First-principles data

Task: estimate the r2SCAN+rVV10 result for orthorhombic Ba₃Pb₂(BO₃)₃Cl [C222₁].
Answer: magnetization M 0.0 μ_B/atom

Q: What does r2SCAN+rVV10 give for hexagonal Zr₅InBi₃ [P6₃/mcm]?
A: The magnetization M is 0.0 μ_B/atom.